Calculated properties

Compound	Symmetry	Theory	me* [mₑ]
C10H11N3O3	Cc, monoclinic	r2SCAN+rVV10	2.50
α-magnesium silver antimonide	-	DFT (r2SCAN)	0.40
Pb2Nb2O15Se4	C2/c, monoclinic	DFT (r2SCAN)	15.00
Rb2PtH6	Fm-3m	DFT (r2SCAN)	0.69
UCuNaTe3	Cmcm, orthorhombic	r2SCAN+rVV10	2.30
FeCaSi2O6	C2/c, monoclinic	r2SCAN+U	9.30
RbCuF3	P4/mbm	DFT (r2SCAN)	3.40
C10H5ClO3	P-1, triclinic	r2SCAN+rVV10	7.30
YN (yttrium mononitride)	P6_3/mmc, hexagonal	DFT (r2SCAN)	0.38
Rb4NaPa3Se8	R-3m	r2SCAN+rVV10	5.90
CuInHfSe2S	Cmcm	DFT (r2SCAN)	0.55
NaPaAs2O8	I-4m2, tetragonal	DFT (r2SCAN)	16.00
N3SO2F (fluorosulfonyl azide)	Cc, monoclinic	r2SCAN+rVV10	10.00
Be3(PO4)2	C2/c	DFT (r2SCAN)	0.54
C6H20I4N2O2Pb	P2_1/c, monoclinic	r2SCAN+rVV10	0.34
InAuGdLi	F-43m, cubic	DFT (r2SCAN)	0.44
C22H18N4O2	P-1	r2SCAN+rVV10	3.30
Bi2Rb3Br3Cl6	P321, trigonal	r2SCAN+rVV10	0.81
Tl2PtCl6 (thallium chloroplatinate)	Fm-3m, cubic	r2SCAN+rVV10	0.65
Hg3MgCl8	R-3m, rhombohedral	r2SCAN+rVV10	0.40
Cr2Sr2O7	P-1, triclinic	r2SCAN+U	16.00
Ga4InCuTe8	P-42m, tetragonal	r2SCAN+rVV10	0.24
C8H4Br2O2	C2/c	r2SCAN+rVV10	3.80
RhF3 (rhodium trifluoride)	Fd-3m, cubic	DFT (r2SCAN)	3.20
KCdZnCl5	C2/c	r2SCAN+rVV10	0.47
LiSbBr6	C2/m, monoclinic	r2SCAN+rVV10	0.39
MnCaOSe	Cmc2_1, orthorhombic	DFT (r2SCAN)	0.73
Ga4HgP4Se	R3m, rhombohedral	DFT (r2SCAN)	0.12
KCuPO4·H2O	P2_1/c, monoclinic	DFT (r2SCAN)	13.00
Pu2NpCs2Se6	C2/m, monoclinic	r2SCAN+rVV10	7.70
Np2CeRb3S6	C2/m, monoclinic	r2SCAN+rVV10	0.60
AgH2As3O9	P-1, triclinic	DFT (r2SCAN)	0.44